Computed values

MEAM (force field) gives MnCoFe2 (P4/mmm) (+1.5% uniaxial strain along [001]) a strain energy of 0.898 meV/atom and a uniaxial stress σ (positive in tension) of 1.583 GPa.
PET-OMat-S (machine-learned potential) predicts that Rb2HgF6 (Fm-3m) (-1.6% uniaxial strain along [001]) has a strain energy of 0.220 meV/atom and a uniaxial stress σ (positive in tension) of -0.218 GPa.
Stillinger-Weber (force field) gives ordered Cd0.75Hg0.25Se (Pm, monoclinic) ((100) biaxial strain, ε = -3.6%) a strain energy of 25.59 meV/atom and a mean in-plane normal stress in the tension-positive convention of -4.272 GPa.
PBEsol predicts that AgCaTeF (P4/nmm, tetragonal) (+1% [001] uniaxial strain) has a strain energy of 0.248 meV/atom and a uniaxial stress σ (positive in tension) of 0.488 GPa.